Simulation summary

alpha-quartz SiO2 (P3221), interstitial H next to interstitial H, charge 0 by DFT-r2SCAN => ⟨q$_{Bader}$⟩ over 4 O atoms at 2.4 Å from the defect centre -1.62 e, ⟨q$_{Bader}$⟩ over 2 O atoms at 2.5 Å from the defect centre -1.61 e, ⟨q$_{Bader}$⟩ over 2 Si atoms at 2.5 Å from the defect centre 3.23 e, ⟨q$_{Bader}$⟩ over 2 O atoms at 2.7 Å from the defect centre -1.62 e, ⟨q$_{Bader}$⟩ over 2 Si atoms at 2.8 Å from the defect centre 3.23 e, ⟨q$_{Bader}$⟩ over 2 Si atoms at 3.1 Å from the defect centre 3.23 e
α-Al$_{2}$O$_{3}$ (R$\bar{3}$c), O-Ga pair (O$_{\mathrm{i}}$–Ga$_{\mathrm{Al}}$), defect charge of 0 by DFT-r2SCAN => q$_{Bader}$(O) for one atom 2.6 Å from the defect center -1.57 e, q$_{Bader}$(Al) for one atom 2.8 Å from the defect center 2.52 e, q$_{Bader}$(O) for one atom 2.9 Å from the defect center -1.68 e, q$_{Bader}$(O) at 3.0 Å from the defect centre (mean of 2 atoms, lower-valued of 2 distinct sets there) -1.67 e, net Bader charge of one oxygen atom located 3.0 Å from the center of the defect, for the higher-valued of 2 kinds of site there -1.57 e, q$_{Bader}$(O) for one atom 3.1 Å from the defect center -1.68 e